Calculated properties

ZrTaAlC [P-3m1, trigonal] by PET-OMAD-S (machine-learned potential) => heat of formation -0.63 eV/atom
TiSi, (100) film, about 7 Å thick, with Zr for the outermost Ti by PBE => work function φ 3.56 eV
rutile-type IrO2, (001) face, 4.7 Å thin film by LDA => surface formation energy 3.50 J m⁻²
LiTa2S4 [P-3m1, trigonal] by r2SCAN => average DOS within approximately ±0.2 eV of the Fermi level 0.359 states/eV per atom
ordered Ba0.5Sr0.5O [C2/m, monoclinic], La_Sr, -3.6% (11-20) biaxial strain ({110} of the parent cubic lattice), 25% La-doped by PBE => calculated maximum bandgap in the neighbourhood of the Fermi energy 1.874 eV, calculated gap between the highest occupied and lowest unoccupied levels 0.000 eV
rutile-type PdF2, (001) face, 8.7 Å thin film by PBEsol => average DOS within approximately ±0.2 eV of the Fermi level 0.802 states/eV per atom
Pd5AlI2 [I4/mmm, tetragonal], free-standing 2D crystal, 1-layer by PBE (remark: doubtful: it includes the strain energy of another functional's geometry) => heat of formation -0.45 eV/atom
Hf3S5Se [Cm, monoclinic] by PET-OMat-S+D3(BJ) (machine-learned potential) (remark: without LO-TO splitting) => highest Γ-point phonon frequency 329 cm^-1
Ti3GeO8 [P2/m, monoclinic], V_Ti (q = 0) (site 2 of 2), 48 atoms/cell by rev-vdW-DF2 (remark: doubtful) => cell spin magnetic moment 0.013 μ_B
ordered AlP0.5As0.5 [Cm, monoclinic] by r2SCAN (remark: doubtful: it includes the strain energy of another functional's geometry) => heat of formation -0.69 eV/atom
ordered Cd0.5Hg0.5S [R3m, rhombohedral], (11-20) face, 6.2 Å thin film by PET-MAD-S 1.6 (machine-learned potential) => surface formation energy 0.38 J m⁻²
Sn2Ge5Si [R3m], Bi substituting for Sn (next to 4 Ge), 25% Bi by r2SCAN => lattice constant a 4.162 Å, length of lattice vector c 41.87 Å, ⟨d⟩ from the doped site to its 4 NNs 2.810 Å, volume change per atom 2.976 %
CsCl-type RuAl, H_i (q = 0), in the ruthenium-rich limit, using a cell of 32 atoms by r2SCAN => formation energy 0.37 eV
Cd2HgS2Te [P3m1, trigonal], (11-20) face, 6.4 Å thin film by HSEsol => EA 4.10 eV
SnSi5C6 [R3, rhombohedral], Sb_Sn, substitution level 1/4 by PBEsol => calculated maximum bandgap in the neighbourhood of the Fermi energy 2.185 eV, calculated gap between the highest occupied and lowest unoccupied levels 0.000 eV
NbFeZn2 [P4/mmm, tetragonal] by PBEsol => lattice constant a 2.718 Å, length of lattice vector c 7.502 Å, mass per unit volume 8.372 g/cm^3, average nearest-neighbor distance 2.607 Å, minimum nearest-neighbour distance 2.570 Å
BaSrTi2O6 [I4mm, tetragonal] by PW91 (remark: doubtful) => directionally averaged hole effective mass (harmonic mean) 1.239 m_0
WTaO4 [P-42_1m, tetragonal], V_O (q = 0) (next to 2 Ta and 1 W), 24 atoms/cell by PBE (remark: doubtful: the cell isn't fully relaxed) => average DOS within approximately ±0.4 eV of the Fermi level 0.383 states/eV per atom
MgIn5 [P-62m, hexagonal] by AM05 => average DOS within approximately ±0.2 eV of the Fermi level 0.492 states/eV per atom
stranskiite (CuZn2As2O8), (001) face, 18.8 Å thin film by PBE+D3(BJ) => valence band maximum below the vacuum level 7.63 eV
Zr2CS MAX phase, C_S (q = 0), 32 atoms/cell by r2SCAN+rVV10 => average DOS within approximately ±0.4 eV of the Fermi level 0.223 states/eV per atom
chalcopyrite CuGaSe2 [I-42d, tetragonal], (110) face, 7.9 Å thin film by LDA (remark: doubtful: it includes the strain energy of another functional's geometry) => surface formation energy 0.58 J m⁻²
Pd3Ni [C2/c, monoclinic] by EAM (force field) (remark: without LO-TO splitting) => highest Γ-point phonon frequency 234 cm^-1
ordered SnSe0.5S0.5 [P4/mmm, tetragonal] by SevenNet-0 (machine-learned potential) => average volume per atom 26.4 A^3/atom